{"compound": "BaPtAs", "space_group": "P213", "system": "(001) surface, 6.8 Å film", "method": "GGA-PBE", "surface energy [J/m2]": 0.59}
{"compound": "ordered Ga0.5Al0.5P(11-20) surface", "space_group": "#160", "system": "7.8 Å film", "method": "LAK", "remark": "doubtful: it includes the strain energy of another functional's geometry", "surface energy [J/m2]": 1.00}
{"compound": "IrRu(11-20) surface", "space_group": "#166", "system": "6.8 Å film", "method": "revPBE", "remark": "doubtful: it includes the strain energy of another functional's geometry", "surface energy [J/m2]": 2.75}
{"compound": "RuMo(11-20) surface", "space_group": "#187", "system": "5.5 Å film", "method": "PET-MAD-S 1.6 (machine-learned potential)", "surface energy [J/m2]": 2.96}
{"compound": "Ca2SbBr(11-20) surface", "space_group": "#187", "system": "7.9 Å film", "method": "PBE+D3(BJ)", "remark": "doubtful: it includes the strain energy of another functional's geometry", "surface energy [J/m2]": 0.41}
{"compound": "IrTiSi2(100) surface", "space_group": "#31", "system": "3.9 Å film", "method": "PET-OMat-S (machine-learned potential)", "surface energy [J/m2]": 1.43}
{"compound": "Ru (ruthenium metal)", "space_group": "#225", "system": "(001) slab, 15.2 Å film", "method": "GGA-PBE", "surface energy [J/m2]": 2.96}
{"compound": "MgCaO4(001) surface", "space_group": "#14", "system": "10.3 Å film", "method": "LDA", "remark": "doubtful: it includes the strain energy of another functional's geometry", "surface energy [J/m2]": 0.85}
{"compound": "MgCdS2", "space_group": "R-3m", "system": "(11-20) surface, 11.4 Å film", "method": "r²SCAN", "surface energy [J/m2]": 0.85}
{"compound": "beta-trisilicon tetranitride(0001) surface", "system": "5.9 Å film", "method": "LDA", "remark": "doubtful: it includes the strain energy of another functional's geometry", "surface energy [J/m2]": 2.96, "lab value": "Si3N4 (phase not stated): mean surface energy = 1.8 J/m² (clean powder)"}
{"compound": "wurtzite aluminium nitride(11-20) surface", "system": "9.3 Å film", "method": "PET-MAD-S 1.6 (machine-learned potential)", "surface energy [J/m2]": 2.48}
{"compound": "B2 FeCo(110) surface", "space_group": "#221", "system": "4.0 Å film", "method": "MACE-MPA-0 (machine-learned potential)", "surface energy [J/m2]": 2.27}
{"compound": "CoNiSi4", "space_group": "R-3m", "system": "(10-10) surface, 4.4 Å film", "method": "SevenNet-l3i5 (machine-learned potential)", "surface energy [J/m2]": 1.59}
{"compound": "SnBa2(010) surface", "space_group": "#62", "system": "5.5 Å film", "method": "PBE+D3(BJ)", "remark": "doubtful: it includes the strain energy of another functional's geometry", "surface energy [J/m2]": 0.51}
{"compound": "NbVO4(100) surface", "space_group": "#119", "system": "3.9 Å film", "method": "RPBE", "remark": "doubtful: it includes the strain energy of another functional's geometry", "surface energy [J/m2]": 0.40}
{"compound": "LiCaN", "space_group": "Pnma", "system": "(010) surface, 3.6 Å film", "method": "MACE-MPA-0 (machine-learned potential)", "surface energy [J/m2]": 0.75}